DFT results

r²SCAN gives Li2BrCl(100) (P4/mmm) a surface energy of 0.22 J/m².
r²SCAN predicts that Tb2Zn2Ga3(100) (Cmcm) has a surface energy of 1.37 J/m².
r²SCAN predicts that melilite-type Ba2MnSi2O7(001) has a surface energy of 0.95 J/m².
r²SCAN gives the (110) surface of LaCuAl3 (I4mm) a surface energy of 1.40 J/m².
r²SCAN predicts that the (11-1) surface of Bi4MnFe3O12 (P1) has a surface energy of 0.66 J/m².
r²SCAN predicts that Cu3(AsO4)2(10-1) (P-1) has a surface energy of 0.79 J/m².
r²SCAN gives Mn2Fe3Al3(31-2) (Cm) a surface energy of 1.77 J/m².
r²SCAN+rVV10 predicts that the (001) surface of CaHo2Te2Se2 (P2/m) has a surface energy of 0.57 J/m².
r²SCAN+rVV10 predicts that GeI2Cl(131) (C2/m) has a surface energy of 0.12 J/m².
r²SCAN predicts that Hf4Al3(10-10) (P6/mmm) has a surface energy of 2.13 J/m².
r²SCAN gives the (001) surface of Fe5Co4Ge (C2/m) a surface energy of 2.47 J/m².
r²SCAN predicts that Rb2HgSiSe4(110) (I-42m) (remark: may be polar) has a surface energy of 0.73 J/m².
r²SCAN+rVV10 gives InRe4C14O14I3(01-1) (P-1) (remark: perhaps lowered by a distortion) a surface energy of 0.07 J/m².
r²SCAN+rVV10 predicts that the (0001) surface of 4H-SiC (P63mc) (remark: may be polar) has a surface energy of 4.53 J/m². Experiment gives SiC (phase not stated) a mean surface energy of 2.8 J/m² (ceramic).
r²SCAN predicts that Y2MgTe4(100) (Fd-3m) (remark: may be polar) has a surface energy of 0.52 J/m².
r²SCAN+rVV10 predicts that Sc2In2N(10-14) (R-3m) has a surface energy of 1.10 J/m².
r²SCAN+rVV10 gives AgZnInSe3(51-2) (Cm) a surface energy of 0.49 J/m².
r²SCAN gives SmBi3O4Cl4(110) (P4mm) a surface energy of 0.65 J/m².
r²SCAN gives Pt7Sn(SO4)8(10-1) (P-1) a surface energy of 0.40 J/m².
r²SCAN+rVV10 predicts that the (010) surface of Ba2Sc2O5 (Pbam) has a surface energy of 0.94 J/m².
r²SCAN gives LiPd2Ag3(100) (Cmmm) a surface energy of 1.17 J/m².
r²SCAN gives Tb2Sn2O7(211) (Fd-3m) (remark: may be polar) a surface energy of 2.02 J/m².
r²SCAN gives the (110) surface of TaCo2B4 (Immm) (no spin) a surface energy of 2.64 J/m².
r²SCAN predicts that Sc4Ge3(321) (I-43d) has a surface energy of 1.47 J/m².
r²SCAN gives V6Ni16Si7 G-phase(111) a surface energy of 2.27 J/m².
r²SCAN gives the (010) surface of GaSi3C3N (Pm) a surface energy of 2.69 J/m².
r²SCAN predicts that B2 TiOs(111) (Pm-3m) has a surface energy of 3.54 J/m².
r²SCAN predicts that Ba3Sn5(111) (Cmcm) has a surface energy of 0.47 J/m².
r²SCAN gives Ag16CdB15Se32(101) (I-4) (remark: perhaps lowered by a distortion) a surface energy of 0.28 J/m².
r²SCAN predicts that LaTaSi3(21-30) (P63/mmc) has a surface energy of 1.49 J/m².
r²SCAN predicts that Mo11RuSi24(101) (P1) has a surface energy of 1.80 J/m².
r²SCAN+rVV10 predicts that La4N3F(110) (Cmmm) has a surface energy of 1.27 J/m².